| Formula | Symmetry | System | Functional | Remark | Result |
|---|---|---|---|---|---|
| tetragonal P42/nmc ZrO2 co-doped with Sc on 3.12% of cation sites and H on 1.56% of anion sites | - | relaxed lattice parameters and positions (zero stress), one Zr31ScO63H SQS, no configurational averaging | PBEsol | not checked against measurements | shortest edge of the pseudocubic cell 5.066 Å; middle edge of the pseudocubic cell 5.066 Å; longest edge of the pseudocubic cell 5.170 Å |
| second intermediate in the aqueous cleavage of the Si-O bond of SiF3-OZr(OH)3 (a cluster model of a silicate of Zr) by F⁻ | - | 3 further explicit waters, etchant at 1 mol/L, associative path; at this point: adduct | ωB97M-V/SMD//B3LYP-D4 | - | Si-O Wiberg bond order (bond to the leaving group) 0.68; intrinsic atomic orbital charge on the central Si 2.05 e; intrinsic atomic orbital charge on the leaving O -0.87 e |
| unsupported 8-cation-layer (011) slab cleaved from ferroelectric o-Hf0.5Zr0.5O2 (Pca21) | - | [001] polar axis, Hf and Zr on alternating atomic planes, NH3 adsorbed on both surfaces at 3 per 37 Å² each | LDA on r2SCAN+rVV10 geometries | not checked against measurements; includes the effect of the field from its faces' net charge; the bare film is only metastable; it may have no barrier to the lower form; only metastable | energy change from the bare film (per NH3 taken up, negative if favorable) -1.329 eV |
| one In atom on free-standing graphene with a single C vacancy, at 4% biaxial tension | - | - | RPBE on r2SCAN+rVV10 geometries | the same calculation in r2SCAN+rVV10 missed its lab check | binding energy (at its deepest site, against the free atom, positive if bound) 2.38 eV; energy relative to the free atom (at the transition state for passing through) -0.39 eV; energy relative to an adatom on the pristine sheet (at its deepest site) -1.65 eV; energy relative to an adatom on the pristine sheet (at the transition state for passing through) 0.33 eV |
| SiMe3(NHSiMe3) adsorbed on Ge(100)-(2×1), with one OH and one H on each dimer, and every OH on the same side of the row | - | molecular adsorption, coverage 0.78 nm⁻² | HSE06-D3//r2SCAN+rVV10 | not checked against measurements | adsorption energy (negative if bound) -1.02 eV |
| the reaction Ti(CH3CH(CH3)O)4(g) + 4 SiH2I2(g) → TiSi2(s) + 2 SiI4(g) + 4 CH3C(CH3)O(g) + 6 H2(g) | - | - | ωB97M-V with measured sublimation enthalpies and rev-vdW-DF2's formation energy of the solid | this method missed its lab check | reaction enthalpy at 298 K 4.14 eV |
| O vacancy with 2 N in place of 2 O beside it near the interface of amorphous Al2O3 on amorphous InGaZnO4 | - | depth in a-InGaZnO4 = 6.4 Å, relative to interface 1 | HSE06 | one site in one model | net spin moment (charge state +6) 0.00 μB |
| sinoite (Si2N2O) | - | pair made of antisite O on the N sublattice and a C substitutional on N, charge +1, spin 1/2, about C1 symmetry, nucleus: O with 3 Si at 1.76 to 1.80 Å, part of the defect, 2.8 Å from the atom with the most spin | r2SCAN on HSE06 geometries | - | quadrupole coupling eQVzz/h of ¹⁷O 6.20 MHz; net spin on the atom (in its Voronoi cell) -0.001 electrons |
| wurtzite GaN | P63mc | pair made of a Sn substitutional on Ga and a Mn substitutional on Ga, 0 charge state, S = 5/2, symmetry close to C1 | PBEsol on HSE06 geometries | - | net spin on all the Ga atoms 0.16 electrons; net spin on all the Mn atoms 4.33 electrons; net spin on all the N atoms 0.49 electrons; net spin on all the Sn atoms 0.02 electrons |
| [Fe(C9H6NO)(H2O)4]²⁺ in aqueous solution | - | octahedral, sextet, ligand bound by 1 phenolic O and 1 ring N; ligand, in any protonation state: 8-hydroxyquinolinate | ωB97M-V/SMD//B3LYP-D4 with no outer waters | a ligand is largely a radical, so the oxidation state is only formal | Wiberg bond order from Fe to the ligand's phenolic O 0.36; Wiberg bond order from Fe to the ligand's ring N 0.23; Wiberg bond order from Fe to water 0.17 |
| orthorhombic Hf0.5Zr0.5O2 between W(001) electrodes | - | W atom (bonded to 1 H at 1.81 Å and 8 W at 2.64 to 3.33 Å; bonded to the added H; in the electrode's outer plane that the polarization points away from) at interstitial H (1.5 Å into the orthorhombic Hf0.5Zr0.5O2 from the electrode's outer plane that the polarization points away from) in a stack | PBEsol ΔSCF on r2SCAN geometries | atoms' shifts narrowly missed their lab check; one small model of the interface | core-level W 4f binding-energy shift (relative to the same atom without the defect) 0.01 eV; initial-state part of the W 4f shift (relative to the same atom without the defect) 0.01 eV; final-state (screening) part of the W 4f shift (relative to the same atom without the defect) 0.00 eV |
| baddeleyite (ZrO2) | - | pair made of a Si substitutional on Zr and a Hf substitutional on Zr, net charge 0 e | r²SCAN | - | Bader charge of O (one atom 4.2 Å from the defect's centre) -1.30 e; Bader charge of Zr (one atom 4.4 Å from the defect's centre) 2.64 e; Bader charge of Zr (one atom 4.6 Å from the defect's centre) 2.67 e |